DFT results

In2AlP3 (space group I-4m2), keeping the In2AlAs3 lattice; PW91; electron band mass 0.04 m_e
Pb2HfTiO6 (space group P4mm), -0.75% (100) biaxial strain; AM05; electron band mass 0.50 m_e
Sc2BiAlO6 (space group P-6m2); SCAN (remark: doubtful); electron band mass 0.66 m_e
anatase HfO2 (space group I41/amd), -1% biaxial strain in the (001) plane; DFT-LDA; electron band mass 0.60 m_e
Sc2GaIn3N6 (space group Cm), -1% (100) biaxial strain; DFT (PBE); electron band mass 0.19 m_e
CsAg2Cl3 (space group Cmcm); DFT (r2SCAN); electron band mass 0.48 m_e
PbCaZrHfO6 (space group F-43m); DFT (PBEsol); electron band mass 0.37 m_e
cubic perovskite KGeI3; WC; electron band mass 0.08 m_e
Zn8S5Se3 (space group P3m1); GLLB-SC; electron band mass 0.17 m_e
tetragonal BaTiO3 (space group P4mm), -4.5% uniaxial strain along [001]; GLLB-SC; electron band mass 0.84 m_e; vs experiment: unstrained BaTiO3 (P4mm): electron mass = 6.5 m_e
AgLiTa2O6 (space group Cmmm), P = 12 GPa; DFT (PBE); electron band mass 0.40 m_e
Cd4P6ICl (space group C2), +0.8% biaxial strain in the (010) plane; DFT (PBE); electron band mass 0.32 m_e
AuCrO2 (space group C2/m); RPBE; electron band mass 0.79 m_e
BiNbO4 (space group P-4m2); DFT (PBEsol) (remark: doubtful); electron band mass 0.71 m_e
InGaZnO4 (space group R3m), -1% uniaxial strain along [11-20]; AM05; electron band mass 0.19 m_e; vs experiment: unstrained InGaZnO4 (amorphous): electron mass = 0.34 m_e
SnSi2O6 (space group C2/c); DFT (r2SCAN); electron band mass 0.49 m_e
Al2ZrO5 (space group Cmcm), +3% (001) biaxial strain, out-of-plane dimension fixed; LAK; electron band mass 1.36 m_e
HfGeSi2O8 (space group I-4m2); DFT (PBE); electron band mass 0.35 m_e
Ag3NaS2 (space group Ibam); DFT (PBEsol); electron band mass 0.63 m_e
BN (space group Fmm2); DFT-LDA; electron band mass 0.46 m_e
Pb2HfZrO6 (space group P4/mmm); DFT (PBE) (remark: doubtful: the result may have an error that comes from the set-up or the analysis); electron band mass 0.26 m_e
Li7TaO6 (space group R3); DFT (PBE) (remark: doubtful); electron band mass 2.52 m_e
Pb3HfTi2O9 (space group Cmmm), P = 2 GPa; r2SCAN+rVV10 (remark: doubtful); electron band mass 0.77 m_e
LaSO (space group Cmce); PBEsol+D3(BJ); electron band mass 0.63 m_e
norsethite BaMgC2O6 (space group R-3m); DFT (PBE); electron band mass 0.96 m_e
HfZrI4Cl4 (space group P2); PBE+D3(BJ) (remark: doubtful); electron band mass 2.48 m_e
Zr3Si3N8 (space group R3); DFT (PBE); electron band mass 0.96 m_e
Zn2SnGeO6 (space group R3); DFT (PBE); electron band mass 0.22 m_e
SnGe7SSe7 (space group Pm); rVV10 (remark: doubtful); electron band mass 0.89 m_e
CdBr2, 2D sheet, keeping the HgBr2 lattice; DFT (PBEsol); electron band mass 0.46 m_e
TeMoO6 (space group P4mm); DFT (PBE) (remark: doubtful: the gap is so narrow that the bands may be inverted); electron band mass 0.36 m_e
NaAuBr2 (space group R-3m), P = 2 GPa; GLLB-SC; electron band mass 0.29 m_e